MoZrGe(100) (space group #62) (14.0-Å-thick slab) was studied in SCAN+rVV10 (remark: doubtful: it includes the strain energy of another functional's geometry), where its surface energy σ equals 3.0 J m⁻².
Ni4ScMg3(110) (space group #123) (8.7-Å-thick slab) was studied in r²SCAN+rVV10, where its surface energy σ equals 1.5 J m⁻².
AlZnCuPd(110) (space group #216) (10.6-Å-thick slab) was studied in HSE06 (remark: doubtful: it includes the strain energy of another functional's geometry), where its surface energy σ equals 1.3 J m⁻².
ordered In0.5Ga0.5P0.25Sb0.75(11-20) (space group #156) (4.3-Å-thick slab) was studied in PET-OMat-S (machine-learned potential), where its surface energy σ equals 0.3 J m⁻².
Within PBEsol, the (110) surface of Zr2NbAu (space group P4/mmm) (4.8 Å film) is found to have a surface energy σ of 1.7 J m⁻².
Within PBEsol, Sn5AuSb4(100) (space group #139) (4.2-Å-thick slab) is found to have a surface energy σ of 0.4 J m⁻².
The (101) surface of LaRu2Sb2 (space group I4/mmm) (8.2 Å film) was studied in PBEsol, where its surface energy σ equals 1.4 J m⁻².
The (001) surface of MnP-type NiSi (space group Pnma) (8.3 Å film) was studied in vdW-DF2, where its surface energy σ equals 1.3 J m⁻².
Within r²SCAN+D4, CdSr2TeO6(010) (space group #12) (11.5-Å-thick slab) is found to have a surface energy σ of 1.2 J m⁻².
Within PET-OMat-S (machine-learned potential), Sc2GeSe(10-10) (space group #166) (4.4-Å-thick slab) is found to have a surface energy σ of 1.0 J m⁻².
Sn2ZnSr(110) (space group #11) (9.8-Å-thick slab) was studied in r²SCAN+D3(BJ)-ATM (remark: doubtful: it includes the strain energy of another functional's geometry), where its surface energy σ equals 0.7 J m⁻².
Ag2Au3Ba3(010) (space group #63) (11.6-Å-thick slab) was studied in MACE-MPA-0 (machine-learned potential), where its surface energy σ equals 0.4 J m⁻².
Within WC, niobium diarsenide(100) (space group #12) (12.2-Å-thick slab) (remark: doubtful: it includes the strain energy of another functional's geometry) is found to have a surface energy σ of 1.7 J m⁻².
Within PBEsol, Sc4Y5Mg(101) (space group #123) (10.2-Å-thick slab) is found to have a surface energy σ of 1.2 J m⁻².
Cu2Co(001) (space group #139) (11.0-Å-thick slab) was studied in PBEsol, where its surface energy σ equals 1.8 J m⁻².
Ga4PdSc5(110) (space group #123) (9.4-Å-thick slab) was studied in HSE06 (remark: doubtful: it includes the strain energy of another functional's geometry), where its surface energy σ equals 1.3 J m⁻².
Within EAM (force field), Al2Co3Mo3(10-10) (space group #155) (8.0-Å-thick slab) is found to have a surface energy σ of 1.6 J m⁻².
TaZr2C2N(11-20) (space group #156) (6.5-Å-thick slab) was studied in SevenNet-0 (machine-learned potential), where its surface energy σ equals 2.4 J m⁻².
Within r2SCAN, Cu2AgMg(100) (space group #139) (9.6-Å-thick slab) is found to have a surface energy σ of 1.2 J m⁻².
TiZr2N2(010) (space group #12) (4.6-Å-thick slab) was studied in PET-OMAD-S (machine-learned potential), where its surface energy σ equals 1.6 J m⁻².
The (010) surface of TiMo2NbC4 (space group C2/m) (6.1 Å film) was studied in PET-OMAD-S (machine-learned potential), where its surface energy σ equals 2.9 J m⁻².
Within PET-OMAD-S (machine-learned potential), TiTa3C4(100) (space group #139) (11.0-Å-thick slab) is found to have a surface energy σ of 1.7 J m⁻².
NiCo2W(100) (space group #119) (3.5-Å-thick slab) was studied in optPBE-vdW (remark: doubtful: it includes the strain energy of another functional's geometry), where its surface energy σ equals 3.1 J m⁻².
Within PBEsol, the (10-10) surface of RhPd2In6 (space group P-3m1) (7.8 Å film) is found to have a surface energy σ of 1.1 J m⁻².